First-principles data

Heusler GaTiCo2 | a learned potential, quasi-harmonic to first order, on a structure that the potential relaxed and DFT didn't | linear thermal expansion coefficient αc at 300 K calculated with a machine learning interatomic potential 9.3 ppm/K
Ru3Pa3Th4 in P63mc | PET-OMat, quasi-harmonic to first order, on a structure that the potential relaxed and DFT didn't | linear thermal expansion coefficient αc at 300 K calculated with a machine learning interatomic potential 7.1 ppm/K
CaCo2O4 in Pmmn | a learned potential, quasi-harmonic to first order, on a structure that the potential relaxed and DFT didn't | linear thermal expansion coefficient αc at 300 K calculated with a machine learning interatomic potential 5.1 ppm/K
NbLaO4 in I41/amd | a learned potential, quasi-harmonic to first order, on a structure that the potential relaxed and DFT didn't | linear thermal expansion coefficient αc at 300 K calculated with a machine learning interatomic potential 8.3 ppm/K; vs observed: NbLaO4 (fergusonite, C2/c): linear thermal expansion coefficient = 15.3 10⁻⁶/K (298 to 773 K, undoped, on cooling in moist Ar, dilatometry)
FeScGe in P-62m | PET-OMat, quasi-harmonic to first order, on a structure that the potential relaxed and DFT didn't | linear thermal expansion coefficient αc at 300 K calculated with a machine learning interatomic potential 10.4 ppm/K
MoZnO4 in Fd-3m | a learned potential, quasi-harmonic to first order, on a structure that the potential relaxed and DFT didn't | linear thermal expansion coefficient αc at 300 K calculated with a machine learning interatomic potential -1.5 ppm/K
Mg3BN3 in P63/m | a learned potential, quasi-harmonic to first order, on a structure that the potential relaxed and DFT didn't | linear thermal expansion coefficient αc at 300 K calculated with a machine learning interatomic potential 6.4 ppm/K
BiPd2O4 in I41/a | a learned potential, quasi-harmonic to first order, on a structure that the potential relaxed and DFT didn't | linear thermal expansion coefficient αc at 300 K calculated with a machine learning interatomic potential 8.6 ppm/K